Calculated properties

Compound; Symmetry; Case; Functional; Result
ordered Na1.75Li0.25O; P-43m; -; LDA; "average electronic part of the relative permittivity 3.087; isotropically averaged refractive index n(λ → ∞) 1.757; signed birefringence (nε − nω) 0.000"
ordered Zr0.5Hf0.5V2; F-43m; cell parameters taken from ZrV4W; PET-MAD-S 1.6 (machine-learned potential); frequency of the lowest Γ-point optical mode (negative values denote imaginary frequencies) 142.5 1/cm